Simulation summary

Formula, Space group, Case, Functional, Density of states within about 0.2 eV of the Fermi level [states/eV per atom]
hexagonal ZrCuSn(11-20) slab, "P-6m2, no. 187", 4.4 Å film, HISS, 0.569